First-principles data

DFT (r2SCAN) run on SrMn₄Al₈ [I4/mmm] finished: magnetic moment per atom = 0.00 μB per atom
DFT (r2SCAN) run on ZnFeCrO₄ [P4̄m2] finished: magnetic moment per atom = 0.00 μB per atom
r2SCAN+U+rVV10 run on NiInCl3 [P4/mbm] finished: magnetic moment per atom = 0.00 μB per atom
DFT (r2SCAN) run on EuSc3O5 [Cmcm] finished: magnetic moment per atom = 0.00 μB per atom
r2SCAN+U run on KMgFeF₆ [Ima2] finished: magnetic moment per atom = 0.00 μB per atom
r2SCAN+rVV10 run on PtPoO₄ [P2/c] finished: magnetic moment per atom = 0.00 μB per atom
DFT (r2SCAN) run on B₇C₂N₇ [R3m] finished: magnetic moment per atom = 0.00 μB per atom
DFT (r2SCAN) run on cubic Ca2Sn [Fm-3m] finished: magnetic moment per atom = 0.00 μB per atom
r2SCAN+rVV10 run on Ba₃Mn₉Sb₂As₆ [I4̄m2] finished: magnetic moment per atom = 0.25 μB per atom
DFT (r2SCAN) run on Hf2ZrO6 [Pmn21] finished: magnetic moment per atom = 0.00 μB per atom
DFT (r2SCAN) run on Mo2CoP2 [Pnma] finished: magnetic moment per atom = 0.00 μB per atom
r2SCAN+rVV10 run on Li₂SrPb [Fm3̄m] finished: magnetic moment per atom = 0.00 μB per atom
DFT (r2SCAN) run on K₃Cr₂VO₆ [C2/m] (remark: the magnetic order is undecided) finished: magnetic moment per atom = 0.33 μB per atom
DFT (r2SCAN) run on Sc₄Be₃Ge₄ [P6̄m2] finished: magnetic moment per atom = 0.00 μB per atom
r2SCAN+rVV10 run on Sc2CS [P63/mmc] finished: magnetic moment per atom = 0.00 μB per atom
DFT (r2SCAN) run on Rb3Sb2Br9 [P-3m1] finished: magnetic moment per atom = 0.00 μB per atom
rev-vdW-DF2 run on NaMgSb [P4/nmm] finished: magnetic moment per atom = 0.00 μB per atom
DFT (PBE) run on Cs₂MnBr₆ [Fm3̄m] finished: magnetic moment per atom = 0.00 μB per atom
DFT (r2SCAN) run on Be₂AlCl₃F₄ [Fmmm] finished: magnetic moment per atom = 0.00 μB per atom
B3LYP run on Li₃Ni₂O₂F₃ [I4/mmm] finished: magnetic moment per atom = 0.00 μB per atom
DFT (PBE) run on V3Ir5 [Amm2] finished: magnetic moment per atom = 0.00 μB per atom
DFT (PBE) run on PdGa [Pm3̄m] finished: magnetic moment per atom = 0.00 μB per atom
DFT (PBE) run on LiNbIrGa [F-43m] finished: magnetic moment per atom = 0.00 μB per atom
DFT (r2SCAN) run on Mn₇CoGa₂ [Pmn2₁] finished: magnetic moment per atom = 0.00 μB per atom
hybrid DFT (HSE06) run on La₂ZnTiO₆ [C2/m] finished: magnetic moment per atom = 0.00 μB per atom
DFT (r2SCAN) run on MgPt [P2₁3] finished: magnetic moment per atom = 0.00 μB per atom
r2SCAN+D3 run on Ca(OH)₂ [P3̄m1] finished: magnetic moment per atom = 0.00 μB per atom
DFT (PBE) run on YMn₃Co₃P₄ [P6̄m2] finished: magnetic moment per atom = 0.00 μB per atom
DFT (r2SCAN) run on RbBiP₂O₇ [P1] finished: magnetic moment per atom = 0.00 μB per atom
DFT (r2SCAN) run on Ba₂ZnGa₃ [P6/mmm] finished: magnetic moment per atom = 0.00 μB per atom
DFT (PBE) run on FeBe₄Al [F4̄3m] finished: magnetic moment per atom = 0.13 μB per atom
r2SCAN+U run on CoGeO₃ [R3̄] finished: magnetic moment per atom = 0.00 μB per atom